{"compound": "Rb3TlAt4", "space_group": "R-3m", "system": "(12-38) surface", "method": "r²SCAN+rVV10", "surface energy [J/m²]": 0.20}
{"compound": "CrNbF6", "space_group": "I4/mmm", "method": "r²SCAN+U", "energy of formation [eV per atom]": -3.05}
{"compound": "(AsF3)(BF3)", "space_group": "R3", "method": "r²SCAN+rVV10", "net moment [μB per atom]": 0.00}
{"compound": "Zn2OSe", "space_group": "P4/nmm", "method": "r²SCAN+rVV10", "volume [Å³ per atom]": 18.2}
{"compound": "ZnMoO4", "space_group": "P2/c", "method": "DFT-HSE06", "theoretical band gap [eV]": 3.56, "experiment": "band gap = 3.22 eV (wolframite)"}
{"compound": "Sr2RuIO6", "space_group": "P-1", "method": "DFT-r2SCAN", "density [g/cm³]": 5.19, "energy above competing phases [meV/atom]": 36, "cohesive energy [eV/atom]": 4.67, "states at Fermi level [per eV per atom]": 0.10}
{"compound": "Mn3Au4O8", "space_group": "P2/m", "method": "r²SCAN+U", "remark": "the magnetic order is undecided", "net moment [μB per atom]": 0.00}
{"compound": "AlPO4", "space_group": "P21/c", "method": "DFT-r2SCAN", "shear modulus [GPa]": 80, "Young's modulus [GPa]": 199, "experiment": "AlPO4 (berlinite, P3121): shear modulus = 33 GPa (single crystal, 298 K, isotropic average)"}